Calculations on an O atom (bonded to 3 In at 2.09 to 2.12 Å) in a-In–Ga–Zn–O with cation ratio In:Ga:Zn = 10:1:1 (pristine, quenched model 6) with r²SCAN (remark: such values missed their lab check; a learned potential made the glass) yield a NQCC C_Q for ¹⁷O of 4.94 MHz and a quadrupolar asymmetry parameter ηQ of 0.49. With binary-encounter-Bethe (BEB) theory on G0W0 levels//ωB97X-D3(BJ), we obtain for gaseous Si(iPr)Cl3 (name: trichloro(isopropyl)silane) (remark: not checked against measurements) an ionization rate constant Kiz for Maxwellian electrons at Te = 2 eV of 3.1e-16 m³/s, an ionization rate constant Kiz for Maxwellian electrons at Te = 3 eV of 3.3e-15 m³/s, an ionization rate constant Kiz for Maxwellian electrons at Te = 5 eV of 2.5e-14 m³/s and an ionization rate constant Kiz for Maxwellian electrons at Te = 10 eV of 1.4e-13 m³/s. Calculations on the gas-phase oxidative addition TaHCp2 + PH3 → TaH2(PH2)Cp2 with PW6B95-D3(BJ)//ωB97X-D3(BJ) (remark: the same calculation in ωB97M-V missed its lab check on transition metals' reaction enthalpies; strong spin-orbit coupling is left out) yield a ΔrH(298 K) of -146.5 kJ/mol. With r²SCAN molecular dynamics, we obtain for one impact of a neutral 75 eV Ar atom on clean Si(100) surface with the p(2×2) buckled-dimer reconstruction (normal impact, in-plane distance from the aim point 1.79 Å for outermost-layer Si and 0.84 Å for Si at depth 1.4 Å, sample at 0 K, depths referenced to the topmost host atom, negative outward) (remark: one trajectory, not a mean) an E_kin,proj(t = 0.7 fs) of 74.99 eV, an E_kin,proj(t = 4.1 fs) of 74.89 eV, an E_kin,proj(t = 7.5 fs) of 74.42 eV, an E_kin,proj(t = 11 fs) of 72.98 eV, an E_kin,proj(t = 14.4 fs) of 69.67 eV and an E_kin,proj(t = 18 fs) of 63.74 eV. With ωB97M-V/SMD//B3LYP-D4, we obtain for the reaction of HF with Ge(OH)3–OSiH3 (model compound for oxidized SiGe) that cleaves the Ge–O linkage in aqueous solution (1 further explicit water, etchant at 1 mol/L, associative path) (remark: this method missed its lab check; a structure keeps a stray imaginary mode) a Gibbs energy change from the separated reactants to the first intermediate (adduct) at 25 °C of 4.9 kJ/mol. With r²SCAN, we obtain for N on P's site next to Si on Ga's site in zinc-blende GaP (space group F-43m) (charge -1, Cs symmetry, local vibrational mode: the 6th highest of 8, mostly of atoms other than the defect's Si and N, in a phonon gap) a fraction of the mode's kinetic energy on a P atom 2.43 Å from the defect's Si atom (larger fraction of 2 such atoms) of 0.18, a lower of the kinetic energy distribution (KED) fractions for the 2 phosphorus atoms 2.43 Å from the defect's silicon of 0.13, a mode kinetic energy fraction on the larger contributor of 2 nearby P atoms of 0.13 and a fraction of the mode's kinetic energy on a nearby P atom (smaller contribution of 2 such atoms) of 0.10. With RPBE//rev-vdW-DF2, we obtain for Ta(CH3)3Cl2(ads) → Ta(CH3)2Cl2(ads) + CH3(ads) on TaSi2(10-12) (Si termination, I precoverage 6.5 nm⁻²) (lateral cell area: 1.53 nm²) (remark: the surface itself rearranges; an adsorbed state may be short-lived; the layer rearranges into a higher form than its reference, and a lower one may exist; the search may have missed a lower arrangement of the layer; only an estimate, as no saddle converged; the reactant is unbound in this method, so this means little) a forward activation barrier from the adsorbed reactant of 2.80 eV. Calculations on InP (F-43m) with Mn on 3.12% of the In sites (6.1×10²⁰ cm⁻³) (periodic array of neutral dopants, at the undoped r2SCAN+rVV10 lattice, site symmetry -43m, no spin-orbit coupling) with LAK on r²SCAN geometries (remark: the same calculation in HSE06 missed its lab check) yield a calculated Eg(charged) − Eg(neutral) for the undoped host with as many holes in jellium of 0.009 eV, a shift of the absorption edge to higher energy in the dopant-free host with the same number of holes in jellium of 0.324 eV, an optical effective mass for the same hole doping modelled by a uniform neutralising background instead of dopants of 0.554 m_e and an unscreened plasma energy of the pristine host with as many holes and a uniform compensating background charge of 1.24 eV. With HSE06 on r²SCAN+rVV10 geometries, we obtain for the polar Pca2₁ phase of HfO2 doped with C on 1.56% of anion sites and compensated by vacancies on 1.56% of O sites (zero stress, Hf32CO62 supercell, homogeneous switching via Pbcm with O atoms crossing the cation planes) a calculated electronic band gap (at the transition state) of 2.71 eV. With ωB97M-V/C-PCM//B3LYP-D4, we obtain for the aqueous cleavage of the Ge-Ge bond of Ge(GeH3)(OH)2-GeH3 (a cluster model of germanium) by HF2⁻ (2 further explicit waters, etchant at 1 mol/L, direct path with no adduct) (remark: this method missed its lab check) a free energy of the pre-reaction complex with respect to the isolated reactants at 25 °C of 13.9 kJ/mol, a free energy of TS1 (forming Ge-F, breaking Ge-Ge) relative to isolated reactants at 25 °C of 104.7 kJ/mol, a Gibbs free energy of the intermediate (bond cleaved, new group on the central atom) relative to the separated reactants at 25 °C of 99.0 kJ/mol, a free energy at 25 °C of the second activated complex (3 hydrogen transfers) relative to the sum of the individual reactant free energies of 115.3 kJ/mol and a Gibbs energy ΔG of the post-reactive complex relative to the reactants at infinite separation (25 °C) of -11.9 kJ/mol. Calculations on MgZnO2 (Pmc21) with 6.25% of the Zn sites occupied by Ta (1.3×10²¹ cm⁻³) (ordered alloy host, neutral dopants in a periodic supercell, lattice fixed at undoped r2SCAN values, Cs site, without spin-orbit coupling) with TASK on r²SCAN geometries (remark: the same calculation in HSE06 missed its lab check; another form is close in energy, and other methods may prefer it; dopant states pin the Fermi level, so the carrier count is an estimate) yield an increase in the optical gap ΔEg,opt (undoped host, rigid bands, equal electron density) of 0.608 eV, an optical effective mass m*_opt from rigidly filling the undoped host's conduction band with as many electrons of 0.445 m_e and an unscreened plasma frequency ħω_p (rigid-band model of the undoped host, same electron density) of 1.28 eV. Calculations on Ta migration by the vacancy mechanism in AuAl2 (space group Fm-3m) (on Al's site, paired with a vacancy of Al) with RPBE on r²SCAN geometries (remark: the same calculation in r2SCAN missed its lab check) yield an activation energy of diffusion at a fixed vacancy concentration of 1.03 eV. Calculations on Y on La's site next to interstitial O in hexagonal La2O3 (space group P-3m1) (charge -1, spin 1/2, about Cs symmetry, nucleus: O with 1 O at 2.09 Å, 1 Y at 2.17 Å and 2 La at 2.39 Å, part of the defect and with the most spin) with PBEsol on HSE06 geometries (remark: this charge is never the stable one) yield an isotropic hyperfine interaction with the oxygen-17 nucleus of -67.0 MHz, an A_dip(¹⁷O) (A∥ = A_iso + 2A_dip) of -74.4 MHz, an e²qQ/h for ¹⁷O of -7.67 MHz and an atomic spin population (Voronoi partitioning) of 0.487 electrons. With rev-vdW-DF2, we obtain for interstitial O beneath the TiN(100) surface (O areal density 1.4 nm⁻², energetically preferred site in the top 2.15 Å of the solid) (remark: a host atom moved far off its site) an O vib. freq. (fixed host, min. of 3 modes) of 253 cm-1, a second lowest of the three O normal-mode frequencies in a rigid host of 371 cm-1 and a highest of the three vibrational frequencies of O (host atoms fixed) of 488 cm-1. With LAK on r²SCAN geometries, we obtain for a Ga atom (neighbours O at 1.84, 1.93, 1.96 and 1.98 Å; H at 1.71 Å; nearest metal Ga at 2.66 Å; 1.71 Å from the defect) at interstitial H (charge -1; as H on metal; nearest metals Ga at 1.7 Å, Ga at 1.8 Å, Ga at 2.7 Å, Ga at 3.2 Å and Ga at 3.2 Å) in amorphous In-Ga-O with In:Ga = 1:5 (remark: such values missed their lab check; a learned potential made the glass; usually not the lowest form at this charge) a gallium-71 quadrupolar coupling C_Q of -25.3 MHz and a quadrupolar asymmetry parameter ηQ of 0.89. Calculations on NaCl-type AlN with 12.5% Zn and 12.5% Ge substitution on the cation sublattice (relaxed lattice parameters and positions (zero stress), one Al36Zn6Ge6N48 SQS, no configurational averaging) with r²SCAN+rVV10 yield an effective coordination number (ECN) of Al of 5.9, a mean interatomic distance from Al to its bonded neighbors of 2.031 Å, an effective coordination number (ECN) of Ge of 5.9, a mean interatomic distance from Ge to its bonded neighbors of 2.012 Å, an effective coordination number (ECN) of Zn of 5.9 and a mean interatomic distance from Zn to its bonded neighbors of 2.127 Å.